r²SCAN gives a (010)-oriented surface of Ni2Ti2GeSi in #26 (thickness t = 14.0 Å) a density of states within about 0.2 eV of the Fermi energy of 0.602 states/eV per atom.

HSE06 predicts that MgCu2SiSSe3 in Cm has a shortest interatomic distance d_min of 2.150 angstrom.

HSE06 gives the (11-20) surface of Tl3OAt in P63/mmc (10.8 Å film) a calculated minimum vertical band gap of 2.135 eV.

HSE06 gives NiAlMo8W2 in #2 a calculated E_gap of 0.00 eV.

HSE06 gives PbSn2S3 in P-1 a calculated widest DOS gap near the Fermi level EF of 1.481 eV and a calculated ε(lowest unoccupied) − ε(highest occupied) of 1.481 eV.

optB88-vdW predicts that a (11-20)-oriented surface of CdYCsBr6 in #149 (thickness t = 14.3 Å) (remark: doubtful: it includes the strain energy of another functional's geometry) has a specific surface energy of 0.24 J m-2.

LDA predicts that a neutral Cl vacancy in a sheet of AsSeCl (36-atom cell) (remark: doubtful) has a net spin magnetization integrated over the cell of 0.489 Bohr magnetons and a max. atomic spin moment ms of 0.075 Bohr magnetons.

PBEsol predicts that PdSrTe in #109 has a volume per atom of 26.3 Å³ per atom.

PBEsol gives a (010)-oriented surface of durangite (AlNaAsO4F) (thickness t = 8.5 Å) a specific surface energy of 2.26 J m-2.

PBEsol gives a (11-20)-oriented surface of AlB3P2As2 in #156 (thickness t = 8.4 Å) an E_vac − E_VBM of 4.88 eV.

OFR2 predicts that a (001)-oriented surface of CdCa2O3 in #71 (thickness t = 20.0 Å) has an E_vac − E_VBM of 3.31 eV.

BEEF-vdW gives the point defect Te_I in BaH4O2I2 in #15 (substituted fraction x = 1/8) a calculated widest DOS gap near the Fermi level EF of 2.918 eV and a calculated ε(lowest unoccupied) − ε(highest occupied) of 0.377 eV.